Formula & Symmetry & System & Functional & Closest B-Al contact [Å] & Closest B-Pt contact [Å] & Distance between the B atom and the closest Al site of the perfect lattice [Å] & Jump length λ of the boron atom [Å] \\
\hline
platinum dialuminide (PtAl2) & Fm-3m & B_i diffusion, at rest B takes a site of Pt and pushes that atom out, at the highest saddle for diffusion in three dimensions, B next to 2 Al and 2 Pt & DFT-r2SCAN & 2.00 & 2.00 & 1.48 & 1.74 \\